First-principles data

Hf4Ta3 (P6/mmm, No. 191); r2SCAN; shear modulus of elasticity: 19 GPa; elastic modulus (E): 55 GPa
Na2FeAlMo2O10 (P-6m2); r²SCAN+U; shear modulus of elasticity: 29 GPa; elastic modulus (E): 76 GPa
face-centered cubic Ta (001); r2SCAN; γ_surf: 2.56 J/m2; vs measured: Ta (Im-3m): mean surface energy 2.5 J/m² (at the melting point)
ScInN2 (Fd-3m); r2SCAN; ρ_calc: 6.49 g/cm³; formation energy ΔEcp relative to the most competing phases: 119 meV per atom; atomization energy per atom: 5.02 eV per atom